r2SCAN+DMFT at 600 K with a fixed double counting predicts that TaCo₂B₂ (space group C2/m, no. 12) (double counting: fixed, bands: r2scan, kelvin: 600) has a magnetic-ion character at the poorer band edge in DMFT, set to 0 if gapless or if a wide band determines the gap of 0.00 % and a DMFT average long-lived local moment per Co atom of 0.22 Bohr magnetons.

r2SCAN+DMFT at 600 K with a fixed double counting predicts that FeCoB₂ (space group Pmc2₁, no. 26) has a magnetic-ion character at the poorer band edge in DMFT, set to 0 if gapless or if a wide band determines the gap of 0.00 %.

r2SCAN+DMFT at 600 K with a fixed double counting predicts that Mn₅Al (space group Cmmm, no. 65) has a magnetic-ion character at the poorer band edge in DMFT, set to 0 if gapless or if a wide band determines the gap of 0.00 %.

r2SCAN+DMFT at 600 K predicts that SrIr₂O₆ (space group P-31m, no. 162) has a magnetic-ion character at the poorer band edge in DMFT, set to 0 if gapless or if a wide band determines the gap of 0.00 %.

r2SCAN+DMFT at 600 K gives SrCu₃Hf₄O₁₂ (space group Im-3, no. 204) (double counting: following, bands: r2scan, kelvin: 600) a magnetic-ion character at the poorer band edge in DMFT, set to 0 if gapless or if a wide band determines the gap of 38 %.

r2SCAN+DMFT at 600 K gives Cu2NiSiO5 (space group C2/c) (double counting: following, bands: r2scan, kelvin: 600) a magnetic-ion character at the poorer band edge in DMFT, set to 0 if gapless or if a wide band determines the gap of 1 %.

PBEsol+DMFT at 600 K with a fixed double counting gives TiPt5Be4 (space group P4/mmm) a magnetic-ion character at the poorer band edge in DMFT, set to 0 if gapless or if a wide band determines the gap of 0.00 %.

PBEsol+DMFT at 600 K with a fixed double counting gives spinel ZnCr₂Se₄ (double counting: fixed, bands: pbesol, kelvin: 600) a magnetic-ion character at the poorer band edge in DMFT, set to 0 if gapless or if a wide band determines the gap of 16 %.